Simulation summary

| Crystal | Symmetry | Case | Functional | Remark | Result |
|---|---|---|---|---|---|
| Ba₃PtO₄ | I4/mmm | - | HISS | doubtful | conduction-band effective mass 0.68 m_e |
| TiMoSi₂C₄ | P3m1 | at a pressure of 4 GPa | r²SCAN+SOC | - | volume per atom 11.5 Å3/atom |
| CdRh₂Zn | Fm3̄m | - | mBEEF | - | D(E) averaged from about 0.2 eV below to about 0.2 eV above EF 0.598 states/eV per atom |
| Rb₃SbSe₄ | I4̄3m | - | r2SCAN meta-GGA | - | ΔHf -1.03 eV atom⁻¹ |